Formula & Space group & System & Theory & Remark & Result & expt. \\
\hline
FeCo$_5$ & Cm & Ru dopant on a Co site (site 6 of 10), 3.33% Ru & PBEsol & - & average DOS within approximately ±0.4 eV of the Fermi level 1.284 states/eV per atom; spin polarisation of the electronic states near the Fermi level -16.58 %; net spin magnetization integrated over the cell 56.95 μ_B; maximum site-projected spin moment 2.334 μ_B & - \\
SrAl$_2$Si$_2$ & P$\bar{3}$m1 & (11$\bar{2}$0) facet, 12.5 Å film & r²SCAN & doubtful: it includes the strain energy of another functional's geometry & specific surface energy 0.8 J/m² & - \\
Hf$_2$Ga & I4/mcm & (101) facet, 10.4 Å film & r²SCAN & doubtful: it includes the strain energy of another functional's geometry & specific surface energy 2.0 J/m² & - \\
In & - & (111) film, about 10 Å thick, with Mg for the outermost In & LDA & - & vacuum work function 4.3 eV & - \\
WNbSi$_4$ & C2/m & Re dopant on a Nb site, 1 in 6 & LDA & - & average DOS within approximately ±0.4 eV of the Fermi level 0.246 states/eV per atom & - \\
SiC3 & R3m & under -0.75% of biaxial strain in the (0001) plane ({111} on the underlying cubic axes) & HSE06@PBE & - & calculated largest energy gap near the Fermi level 2.287 eV; calculated HOMO-LUMO energy gap ΔE$_{HL}$ 2.287 eV & - \\
Zn2SSe & P3m1 & (11-20) surface, 7.8 Å film & PBEsol & - & electron affinity χ 3.6 eV & - \\
Ni2GeSi & P21/m & - & PW91 & - & average DOS within approximately ±0.4 eV of the Fermi level 0.321 states/eV per atom & - \\
Fe$_3$Ni$_2$ & R$\bar{3}$m & (0001) facet, 8.1 Å film & r²SCAN & - & vacuum work function 3.7 eV & - \\
KNi$_2$Se$_2$ & I4/mmm & Mn dopant on a Ni site, 1 in 10 & PET-OMat-S (machine-learned potential) & - & substitution energy E$_{sub}$ -0.6 eV & - \\
Li3SbO4 & I4/mmm & (100) surface, 6.2 Å film & r²SCAN & - & electron affinity χ 3.8 eV & - \\
SnS$_2$ & - & neutral S on the Sn site in a sheet, 36-atom cell & HSE06 & - & ionization energy 7.1 eV & - \\
ZnO & - & (10$\bar{1}$0) facet, 11.2 Å film & HSEsol & doubtful: differences from other cells or methods may come from unequal k-meshes, smearings or other settings & calculated bandgap 2.4 eV & bulk ZnO (wurtzite, P63mc): band gap = 3.37 eV (bulk) \\
Janus SnSSe & P3m1 & sheet, 3 layers & PBE+D3(BJ) & doubtful & ionization energy 5.7 eV & - \\
Al2AsSb & R3m & (11-20) surface, 10.5 Å film & r²SCAN & - & electron affinity χ 4.4 eV & - \\
NbW$_3$S$_7$Se & P3m1 & - & PBE & - & average DOS within approximately ±0.4 eV of the Fermi level 0.190 states/eV per atom & - \\